A free-standing [10-10] nanowire (d = 0.92 nm) of IrAl<sub>3</sub> (space group P6<sub>3</sub>/mmc) (32 atoms/cell, cell formula Al<sub>24</sub>Ir<sub>8</sub>, 300 K, I ∥ wire axis) was studied in PBEsol + non-self-consistent spin-orbit coupling on rescaled r2SCAN geometries (remark: not checked against measurements; partly reconstructed from the ideal cut), where its Sharvin conductance equals 3.05 G₀, its ballistic conductance per unit cross-sectional area equals 0.358 ×10¹⁵ S/m², its ballistic conductance per unit area relative to bulk equals 1.37 and its fraction of bulk conductivity at the same constant scattering time equals 0.632.